Simulation summary

O-site vacancy in amorphous quaternary In–Ga–Zn–O, In:Ga:Zn = 4:2:3, mean across 3 O positions with 2 In/1 Ga/1 Zn coordination by HSE06 (remark: a learned potential made the glass; not checked against measurements) => lowest single-hop barrier (charge +2, the vacancy moves) 0.50 eV
V_O defect in amorphous InGaZnO₄ with a low density of 5.24 g/cm³, average over 4 sites, each O site surrounded by 2 In + 2 Zn by HSE06 (remark: a learned potential made the glass; not checked against measurements) => lowest single-hop barrier (charge +2, the vacancy moves) 0.87 eV
interstitial H in amorphous Ga-Zn-O with an Ga/Zn atomic ratio of 1/1, site-averaged value by HISS (remark: a learned potential made the glass; not checked against measurements) => lowest single-hop barrier (charge +1, the proton moves to another O) 0.83 eV
interstitial H in amorphous In-Ga-Zn oxide (In:Ga:Zn = 2:1:1), mean over sites by DD-PBE0 (remark: a learned potential made the glass; not checked against measurements) => lowest single-hop barrier (charge +1, the proton moves to another O) 0.73 eV
interstitial H in amorphous In-Ga-O with an In/Ga atomic ratio of 1/2, site-averaged value by HSE06 (relaxed in HSE06) (remark: a learned potential made the glass; not checked against measurements; in r2SCAN it would probably ionise first at some sites) => lowest single-hop barrier (charge -1, H moves among the metals) 0.91 eV
interstitial H in amorphous In-Zn-O with an In/Zn atomic ratio of 5/1, site-averaged value by HSE06 (relaxed in HSE06) (remark: a learned potential made the glass; not checked against measurements; in r2SCAN it would probably ionise first at some sites; a larger cell would probably lower r2SCAN's barrier at some sites) => lowest single-hop barrier (charge -1, H moves among the metals) 0.82 eV
an O vacancy in amorphous In2O3, mean over sites by HISS (remark: a learned potential made the glass; not checked against measurements) => lowest single-hop barrier (charge +2, the vacancy moves) 0.66 eV
interstitial H in amorphous In-Zn-O with an In/Zn atomic ratio of 1/3, site-averaged value by r²SCAN (remark: a learned potential made the glass; not checked against measurements) => lowest single-hop barrier (charge +1, the proton moves to another O) 0.58 eV
H_i defect in amorphous In-Ga-Zn oxide, cation ratio In:Ga:Zn = 1:3:6, site-averaged value by HISS (remark: a learned potential made the glass; not checked against measurements) => lowest single-hop barrier (charge +1, the proton moves to another O) 0.80 eV
H_i defect in amorphous In-Ga-Zn oxide, cation ratio In:Ga:Zn = 2:3:1, site-averaged value by HISS (remark: a learned potential made the glass; not checked against measurements; only 13 of 32 sites gave a value; in r2SCAN it would probably ionise first at some sites; a larger cell would probably lower r2SCAN's barrier at some sites) => lowest single-hop barrier (charge -1, from H on metal to a hydroxyl) 1.33 eV
interstitial H in amorphous In-Zn-O with an In/Zn atomic ratio of 1/1, mean over 3 sites with 3 Zn around the hydroxyl's O by HSE06 (remark: a learned potential made the glass; not checked against measurements) => lowest single-hop barrier (charge +1, the proton moves to another O) 0.81 eV
H_i defect in amorphous In-Ga-Zn oxide, cation ratio In:Ga:Zn = 2:2:1, site-averaged value by r²SCAN (remark: a learned potential made the glass; not checked against measurements; in r2SCAN it would probably ionise first at some sites) => lowest single-hop barrier (charge -1, H moves among the metals) 0.64 eV